AlGa3In2As3P3 (P1) by PBE+D3 (remark: doubtful: it includes the strain energy of another functional's geometry) → ΔE_mix vs. C2 In2Ga3AlAs6 and C2 In2Ga3AlP6 3.838 meV per atom